{"compound": "gaseous GaH(OEt)", "system": "name: ethoxohydridogallium", "method": "binary-encounter-Bethe (BEB) theory on G0W0 levels//ωB97X-D3(BJ)", "remark": "not checked against measurements", "E(σ_max) for electron-impact ionization [eV]": 78}
{"compound": "amorphous Ga-Zn oxide (Ga:Zn = 5:1)", "system": "O atom (of a hydroxyl; neighbours Ga at 1.91 Å (which has 4 O), Ga at 1.94 Å (5 O); H at 0.970 Å; 0.97 Å from the defect) at interstitial H (charge +1; as a hydroxyl; nearest metals Ga at 2.4 Å, Ga at 2.5 Å, Ga at 2.9 Å, Ga at 3.0 Å and Ga at 3.0 Å)", "method": "HSE06 on r2SCAN geometries", "remark": "such values missed their lab check; a learned potential made the glass", "¹⁷O quadrupole coupling constant (C_Q) [MHz]": 8.18, "quadrupolar asymmetry parameter ηQ": 0.63}
{"compound": "CaF2", "space_group": "Fm-3m", "system": "Be on Ca's site, with the pure elements as reservoirs", "method": "DFT-HSE06", "remark": "not checked against measurements", "ΔHf (EF = E_VBM + Eg/2) [eV]": 3.60, "lowest-formation-energy charge state at midgap [e]": 0.00, "defect formation energy of the 0 charge state for EF at the valence band edge [eV]": 3.60, "defect formation energy of the -2 charge state for EF at the valence band edge [eV]": 21.75}
{"compound": "hydroxylated (0001) surface of hexagonal La2O3 with 10.0 OH groups per nm²", "system": "surface O atom (bonded to 3 La, and to Mo of the adsorbate; 0.3 Å below the adsorbate-free surface's top heavy atom) beside intact adsorbed MoF6, adsorbate coverage of 0.83 per nm²", "method": "PBEsol ΔSCF on r2SCAN+rVV10 geometries", "remark": "its lab check passed, but had no case like this; one of several forms of this termination; the surface is metastable, as it has a lower form; a bond of the surface opens; a little less sure, as it converged slowly", "O 1s BE (vs. E_vac of the adsorbate-free surface, one-point calibration to experiment) [eV]": 535.24}